DFT results

At the DFT-r2SCAN level, Sc4PtC2 (space group Cmcm) shows a cell volume per atom of 16 Å³/atom.

According to r2SCAN+U, Tl3Co2PaO6 (space group C2/m) has a cell volume per atom of 15 Å³/atom.

At the r2SCAN+rVV10 level, KAcSeS (space group R3m) shows a cell volume per atom of 32 Å³/atom.

According to r2SCAN+rVV10, RbAgBrCl2 (space group P4/mmm) has a cell volume per atom of 27 Å³/atom.